First-principles data

According to r²SCAN+rVV10, tetragonal (P42/nmc) HfO2 with La on 6.25% of the cation sites and Nb on 6.25% of the cation sites (clamped to the polar phase's (001) plane at 0% biaxial strain, in its own lowest orientation, one quasi-random Hf28La2Nb2O64 cell) (remark: the tetragonal cell is distorted, and is tetragonal only on average) has a mean Bader charge of Hf of 2.73 e.
According to r²SCAN+rVV10, carbon-doped t-HfO2 (P42/nmc), anion-site dopant fraction 3.12%, compensating oxygen-vacancy fraction 3.12% of O sites (Hf32C2O60 supercell, zero stress) (remark: the tetragonal cell is distorted, and is tetragonal only on average) has a mean Bader charge of Hf of 2.70 e, a mean Bader charge of O of -1.37 e and a mean Bader charge of C of -2.08 e.
According to r²SCAN+rVV10, non-centrosymmetric orthorhombic Pca21 HfO2 with S on 6.25% of the anion positions (Hf32O60S4 supercell, zero stress) has a mean Bader charge of Hf of 2.70 e, a mean Bader charge of O of -1.36 e and a mean Bader charge of S of -1.16 e.
At the r²SCAN+rVV10 level, P42/nmc tetragonal HfO2, Y on 6.25% of cation sites, compensating O vacancies on 1.56% of O sites (polar-phase (001) in-plane lattice, ε∥ = +3%, this phase in its lowest-energy epitaxial orientation, single quasirandom Hf30Y2O63 supercell) (remark: the tetragonal cell is distorted, and is tetragonal only on average) shows a mean Bader charge of Hf of 2.73 e.
At the r²SCAN+rVV10 level, C-doped monoclinic Hf0.5Zr0.5O2 (P21/c) with C on 3.12% of anion sites and charge-compensating vacancies on 3.12% of O sites (fully relaxed Hf16Zr16C2O60 supercell, one special quasi-random structure) shows a mean Bader charge of Hf of 2.70 e, a mean Bader charge of Zr of 2.62 e, a mean Bader charge of O of -1.35 e and a mean Bader charge of C of -1.94 e.
According to r²SCAN+rVV10, orthorhombic Hf0.5Zr0.5O2 (space group Pbca, antipolar) (polar-phase (101) in-plane lattice, ε∥ = +2%, this phase in its lowest-energy epitaxial orientation, single quasirandom Hf16Zr16O64 supercell) has a mean Bader charge of Hf of 2.74 e, a mean Bader charge of Zr of 2.69 e and a mean Bader charge of O of -1.36 e.